Computed values

A neutral copper-on-selenium antisite in Cu3Se2 (Cm, No. 8) (30-atom simulation cell) was studied in r²SCAN (remark: doubtful), where its mean density of states in a window of roughly ±0.4 eV centred on EF equals 0.474 states/eV per atom.
InGaSe2 (P3m1) was studied in HSE06@PBE, where its calculated widest DOS gap near the Fermi level EF equals 0.987 eV and its calculated HOMO-LUMO gap equals 0.987 eV.
Within GGA-PBEsol, B2NP (R3m, No. 160) is found to have a cell volume per atom of 8.7 Å³ per atom.
Within r²SCAN, a (100)-cut slab of iridium monosilicide (thickness of about 8 Å, with substitution of the outermost Si by Al) is found to have a mean density of states in a window of roughly ±0.2 eV centred on EF of 0.574 states/eV per atom.
A neutral sulfur vacancy (next to 3 Mo) in TaMoS4 (P-6m2, No. 187) (24-atom simulation cell) was studied in PBE+D3(BJ), where its mean density of states in a window of roughly ±0.4 eV centred on EF equals 0.438 states/eV per atom.
Within PW91, TaMoCN (P3m1, No. 156) is found to have a mean density of states in a window of roughly ±0.4 eV centred on EF of 0.347 states/eV per atom.
Within r²SCAN, Ti2PtPdSi2 (100) (Pmn2_1, No. 31) (7.6 Å thick film) is found to have a mean NN distance of 2.453 Å, a separation of the film's two opposite outermost atomic planes of 6.020 Å and a shortest nearest-neighbor distance of 2.338 Å.
bismuth disulfide (C2/m, No. 12) was studied in PW91, where its ΔEf equals -0.31 eV/atom.
HZO (010) (P2_1/m, No. 11) (3.6 Å thick film) was studied in GGA-PBE, where its E_vac − E_VBM equals 6.08 eV.
Within GGA-PBEsol, Cd3HgTe2S2 (Cm, No. 8) is found to have a ΔEf of -0.36 eV/atom.
Within revPBE, the (100) surface of PtNiSi2 (Pmn21) (3.5 Å film) is found to have a workfunction of 4.81 eV.
A germanium-on-aluminum substitution (site 1 of 3) in InAl3O6 (R3, No. 146) (on 1 of 12 sublattice sites) was studied in GGA-PBEsol, where its calculated widest DOS gap near the Fermi level EF equals 3.228 eV and its calculated HOMO-LUMO gap equals 0.000 eV.